compound & symmetry & case & functional & remark & isotropic ¹³C hyperfine coupling a [MHz] & axial ¹³C hyperfine coupling b (A∥ = a + 2b) [MHz] & net spin on the atom (in its Voronoi cell) [electrons] \\
\hline
β-carborundum & - & native Si interstitial, 3C polytype, charge +2, spin 1, about C3v symmetry, nucleus: C with 5 Si at 1.83 to 2.01 Å, 1.83 Å from the atom with the most spin, mean of 3 alike & PBEsol on HSE06 geometries & the ground state is unsure; the cell is far too small for this state & 23.9 & 0.04 & 0.017 \\
C (carbon) & Fd-3m, No. 227 & defect pair of substitutional O and substitutional Ge, charge +1, spin 1/2, about Cs symmetry, nucleus: C with 4 C at 1.53 to 1.54 Å, 3.7 Å from the atom with the most spin, mean of 2 alike & DD-PBE0 on HSE06 geometries & - & 11.5 & 1.53 & 0.011 \\